First-principles data

## alpha-Al2O3 (space group R-3c), Ga on Al's site, charge +1, spin 1/2, about C1 symmetry, nucleus: Al with 6 O at 1.84 to 1.96 Å, 1.93 Å from the atom with the most spin
r²SCAN on HSE06 geometries results
remark: the isotropic part lacks core polarization
isotropic ²⁷Al hyperfine coupling a: -12.4 MHz
axial ²⁷Al hyperfine coupling b (A∥ = a + 2b): 0.61 MHz